Simulation summary

Calculations on a surface Ti atom (bonded to 8 Si, and to F of the adsorbate; 0.1 Å above the adsorbate-free surface's top heavy atom; one of 4 alike) beside reacted MoF6 (split into F4Mo (on Si and Ti) and 2 × F (on Ti)) on bare C54-TiSi2(001) (coverage 0.64 per nm²) with r2SCAN ΔSCF on r2SCAN+rVV10 geometries (remark: its lab check passed, but had no case like this; the thin slab distorts; the surface is metastable, as it has a lower form; its calibration, in a metal, may not carry over; other products may be lower) yield a Ti 2p3/2 core-level binding energy (CLBE, Fermi-level reference, aligned to one measured peak) of 454.29 eV.